formula	space group	system	method	result
wurtzite GaN	-	$\mathrm{Zn_{Ga}}$-$\mathrm{Fe_{Ga}}$ associate, charge -1, spin 5/2, about Cs symmetry, nucleus: Ga with 4 N at 1.94 to 1.95 Å, 3.19 Å from the atom with the most spin, mean of 2 alike, the higher in isotropic coupling's size of 2 such	HSE06	quadrupole coupling eQVzz/h of ⁶⁹Ga 1.43 MHz; field-gradient asymmetry η 0.27; net spin on the atom (in its Voronoi cell) 0.008 electrons; net s spin on the atom (in its PAW sphere) 0.002 electrons; net p spin on the atom (in its PAW sphere) 0.004 electrons; net d spin on the atom (in its PAW sphere) 0.003 electrons
β-Ga$_{2}$O$_{3}$	C2/m, #12	$\mathrm{Zn_{Ga}}$-$\mathrm{Ge_{Ga}}$ associate, charge +1, spin 1/2, on the Ga site with 4 O at a mean 1.84 Å and the Ga site with 4 O at a mean 1.84 Å, about C1 symmetry, nucleus: Ga with 4 O at 1.81 to 1.91 Å, 1.91 Å from the atom with the most spin	PBEsol on HSE06 geometries	quadrupole coupling eQVzz/h of ⁶⁹Ga 24.1 MHz; net spin on the atom (in its Voronoi cell) -0.003 electrons